Computed values

Li₂SrCaBi₂ (P-3m1, trigonal) | PBE0 | calculated smallest direct gap: 1.739 eV
SnHfO₃ (R3m, rhombohedral) | LAK | calculated smallest direct gap: 3.296 eV
In₂SnSe₄ (C2/m, monoclinic) | r²SCAN (remark: doubtful: the gap is so narrow that the bands may be crossed or inverted) | calculated smallest direct gap: 0.727 eV
RbIrS2 (P-3m1), on the lattice of KIrS2 | r2SCAN+SOC | calculated smallest direct gap: 1.748 eV
Cs2H2S (C2/c) | evGW0@r2SCAN | calculated smallest direct gap: 5.168 eV
In2AlP2As (P3m1), -1.5% biaxial strain in the (0001) plane | LDA | calculated smallest direct gap: 0.815 eV
Sc₂InAl₃N₆ (P-3m1, trigonal), +1.6% biaxial strain parallel to (0001) | AM05 | calculated smallest direct gap: 1.955 eV
CaWS4 (I41/a) | HSE06 | calculated smallest direct gap: 1.790 eV
K₂LiIrBr₆ (P-3m1, trigonal) | DD-PBE0 | calculated smallest direct gap: 4.388 eV
Ga₅P₄Sb (R3m, rhombohedral), under 4.5 GPa pressure | HISS+SOC | calculated smallest direct gap: 0.781 eV
Ba₂AsTaO₆ (Fm-3m, cubic) | DD-RSH-CAM | calculated smallest direct gap: 3.924 eV
Sn₂PtS₃Se₃ (Cm, monoclinic), +2% biaxial strain parallel to (001) | r2SCAN+rVV10 | calculated smallest direct gap: 1.334 eV